Computed values

SevenNet-l3i5 (machine-learned potential) gives the (101) facet of tetragonal Co5BSi2 [I4/mcm] (7.7 Å thin film) a surface energy per unit area of 1.84 J m-2. HSE12 predicts that the (110) facet of orthorhombic AgBi3O4Br2 [Amm2] (7.8 Å thin film) (remark: doubtful: it includes the strain energy of another functional's geometry) has a surface energy per unit area of 0.51 J m-2. MACE-MPA-0 (machine-learned potential) predicts that the (100) facet of orthorhombic TaMo3CN [Imm2] (4.3 Å thin film) has a surface energy per unit area of 2.15 J m-2. SG4 predicts that the (10-10) surface of ScNi2Sb [P63/mmc] (10.9 Å film) (remark: doubtful: it includes the strain energy of another functional's geometry) has a surface energy per unit area of 2.00 J m-2.